Calculated properties

Task: estimate the vdW-DF result for a neutral vacant Mo site (site 1 of 3) in ordered W₀.₂₅Mo₀.₇₅S₂ [Pmm2, no. 25] (24-atom supercell, referenced to the pure elements) (remark: doubtful: it includes the strain energy of another functional's geometry).
Answer: E_f 6.00 eV

Task: estimate the GGA-PBE result for a neutral Al-on-In antisite (site 2 of 3) in In5AlSb6 [Pmm2] (24-atom cell).
Answer: calculated energy separation between the highest filled and lowest empty states 0.000 eV

Q: What does GGA-PBEsol give for a neutral vacant Zr site in ZrO₂ (zirconia) [Ccce, no. 68] (biaxial ε∥ = +2% on (110), 24 atoms/cell)?
A: The mean radial displacement of the defect's first coordination shell (positive outward) is 0.212 angstrom and the max. displacement of host atoms is 0.279 angstrom.

Q: What does GGA-PBE give for neutral N in an interstitial position in Mg₂AlB₆ [P6/mmm, no. 191] (36-atom supercell, referenced to the pure elements) (remark: doubtful: it includes the strain energy of another functional's geometry)?
A: The E_f is 1.70 eV.

Q: What does GGA-PBE give for Cu6BrCl5 [P31m]?
A: The enthalpy of formation is -0.39 eV atom⁻¹.

Task: estimate the GGA-PBE result for Hf₂Au [I4/mmm, no. 139].
Answer: lattice parameter along the a axis 3.246 angstrom, lattice parameter c 11.70 angstrom, crystal density 14.93 g/cm3, average distance from each atom to its closest neighbor 2.979 angstrom and shortest interatomic distance 2.979 angstrom
Experimentally, it has a = 3.231, c = 11.606 Å (C11b).

Q: What does PW91 give for Ba₂CaPbO [P4/mmm, no. 123] (remark: doubtful: it includes the strain energy of another functional's geometry)?
A: The enthalpy of formation is -1.40 eV atom⁻¹.

Task: estimate the SevenNet-0 (machine-learned potential) result for a Cl dopant on an O site in OsO₃ (osmium trioxide) [Pm3̄m, no. 221] (1 out of 24).
Answer: ΔE_sub 0.07 eV